Computed values

Crystal	Space group	Case	Functional	Result
PtYP	P-6m2	-	DFT (r2SCAN)	phonon-limited resistivity at 300 K 28.0 μΩ cm
GaMgN	P4/nmm	at 300 K	DFT (r2SCAN)	frequency below which heat is carried in 100 nm grains (50%) 124 cm-1; frequency below which heat is carried in 100 nm grains (90%) 338 cm-1
V2TiSrO8	C2/m	-	DFT (r2SCAN)	formation energy -2.96 eV per atom
vanadium tribromide (VBr3)	P-1	at 600 K	r²SCAN+U+rVV10	frequency below which heat is carried in 100 nm grains (50%) 41 cm-1; frequency below which heat is carried in 100 nm grains (90%) 106 cm-1